Computed values

formula, symmetry, theory, distance between the nearest phosphorus and oxygen atoms [Å], distance between the nearest copper and oxygen atoms [Å], distance between the nearest magnesium and oxygen atoms [Å]
CuMgP2O7, P-1, r²SCAN+U, 1.50, 1.90, 1.99